Calculated properties

trigonal Nb2CSe2 [P-3m1], two-dimensional structure, layer count 2 / r2SCAN+D3(BJ) / cleavage energy Ecl: 0.53 J/m^2
trigonal AlPSiS [P3m1], two-dimensional structure, layer count 2 / HSE06+D3 / cleavage energy Ecl: 0.25 J/m^2
hexagonal AlSe [P6_3mc], two-dimensional structure, layer count 2 / r2SCAN+D3(BJ) / cleavage energy Ecl: 0.25 J/m^2
monoclinic InBiS [C2/m], two-dimensional structure, layer count 3 / r2SCAN+D3(BJ)+SOC / cleavage energy Ecl: 0.37 J/m^2
VNICl3 [P-1], sheet, 1 layer / PET-OMAD-S+D3(BJ) (machine-learned potential) / cleavage energy Ecl: 0.29 J/m^2
orthorhombic Sb2Se3 [Pnma], two-dimensional structure, layer count 2 / PET-OMAD-S+D3(BJ) (machine-learned potential) / cleavage energy Ecl: 0.85 J/m^2
GeSeTe [Pmm2], sheet, 3 layers / LDA / cleavage energy Ecl: 0.36 J/m^2
tetragonal NbF4 [I4/mmm], two-dimensional structure, 1L / optPBE-vdW / cleavage energy Ecl: 0.44 J/m^2